* SrNa2Se2 [No. 164], ε_biax = +1% in the (11-20) plane: DFT (PBEsol) hole mass (harmonic mean over directions) 0.626 m_e, energy relative to the unstrained cell 0.723 meV/atom, mean in-plane stress, positive in tension 0.585 GPa
* VBaAsO6 [No. 149]: DFT (PBEsol) hole mass (harmonic mean over directions) 1.956 m_e
* PbSrTeO6 [No. 149]: HSE06 hybrid DFT (remark: doubtful) hole mass (harmonic mean over directions) 5.393 m_e
* ordered NbReS3.5Te0.5 [No. 6], uniaxially strained by +1.5% along [010]: optB86b-vdW hole mass (harmonic mean over directions) 1.093 m_e
* CaTe [No. 166]: rev-vdW-DF2 hole mass (harmonic mean over directions) 0.619 m_e
* C2H6Hg2O6S2 [No. 15], pressurized to 3 GPa: r2SCAN+D4 (remark: doubtful) hole mass (harmonic mean over directions) 1.407 m_e
* Ba4GeBr10 [No. 87]: AM05 (remark: doubtful) hole mass (harmonic mean over directions) 0.909 m_e
* scheelite LuNbO4 [I41/a]: SCAN hole mass (harmonic mean over directions) 2.075 m_e